DFT-LDA predicts that Hg1 S2 Sn1 (110) (space group P-1) (thickness t = 9.2 Å) has a workfunction of 5.0 eV.

r²SCAN+SOC predicts that Ru1 Ta4 W1 (110) (space group P4/mmm) (thickness t = 6.8 Å) has a workfunction of 4.7 eV.

GGA-PBEsol gives the (010) surface of Ba2SrPd (space group Immm) (12.1 Å film) a workfunction of 2.3 eV.

vdW-DF2 gives Ca4 Mg1 (110) (space group P-421c) (thickness t = 14.9 Å) a workfunction of 3.0 eV.

DFT-LDA predicts that Al1 In8 (100) (space group I4/mmm) (thickness t = 5.1 Å) has a workfunction of 4.2 eV.

GGA-PBEsol gives the (010) surface of PtNi2Ag3O6 (space group C2/m) (4.5 Å film) a workfunction of 4.9 eV.

GGA-PBEsol gives Ag8 Pd1 (110) (space group I4/mmm) (thickness t = 12.1 Å) a workfunction of 4.5 eV.

AM05 gives Ru (110) (space group Fm-3m) (thickness t = 8.0 Å) a workfunction of 4.0 eV. In experiments on Ru (hcp, P63/mmc), the work function is 4.52 eV (photoelectric).

MS1 gives a thin (001)-oriented layer of Cr2 W1 (thickness t ≈ 13 Å) (remark: doubtful) a workfunction of 3.7 eV.

HSE predicts that Mo1 Rh4 Zr5 (110) (space group P4/mmm) (thickness t = 7.0 Å) has a workfunction of 4.1 eV.

r²SCAN predicts that Al1 Pd1 Sr2 (11-20) (space group R3m) (thickness t = 13.1 Å) has a workfunction of 2.8 eV.

TASK gives a neutral Mo_S center (next to 2 Mo and 1 Ti) in a sheet of Mo1 Re1 S6 Ti1 (cell size N_atoms = 27) (remark: doubtful) a workfunction of 4.9 eV.

HSE gives In1 Pd2 Rh1 Sn2 Y3 (010) (space group Amm2) (thickness t = 13.3 Å) a workfunction of 3.3 eV.

GGA-PBEsol gives Ca1 In7 Ir2 (100) (space group I4/mmm) (thickness t = 9.1 Å) a workfunction of 4.1 eV.

r²SCAN gives the (100) surface of Rb2CrCl4 (space group I4/mmm) (9.9 Å film) a workfunction of 3.2 eV.

r²SCAN predicts that a thin (010)-oriented layer of Ni2 P3 V4 (~10 Å thick ({10-10} of the parent hexagonal lattice), outermost V replaced by Nb) has a workfunction of 3.8 eV.

r²SCAN predicts that a thin (100)-oriented layer of Ca3 Mg2 Zn2 (~11 Å thick, indexed on the ordered crystal's axes, outermost Mg replaced by Al) has a workfunction of 3.4 eV.

r²SCAN+SOC predicts that Ga3 Nb5 (101) (space group I4/mcm) (thickness t = 4.5 Å) has a workfunction of 4.1 eV.

r²SCAN gives In3 Ni1 Sn2 Y3 (10-10) (space group P-62m) (thickness t = 13.0 Å) a workfunction of 3.5 eV.

GGA-PBEsol gives the (101) surface of Y5Au4Al (space group P4/mmm) (10.5 Å film) a workfunction of 3.7 eV.

GGA-PBEsol gives the (11-20) surface of PdNi3 (space group R-3m) (3.9 Å film) a workfunction of 4.7 eV.

GGA-PBEsol predicts that Ir4 Nb5 Pd1 (110) (space group P4/mmm) (thickness t = 6.0 Å) has a workfunction of 4.5 eV.

GGA-PBEsol gives As1 P1 Rh1 (010) (space group P21/c) (thickness t = 11.8 Å) a workfunction of 5.0 eV.

r²SCAN gives Au3 Cu2 (110) (space group I4/mmm) (thickness t = 4.0 Å) a workfunction of 5.1 eV.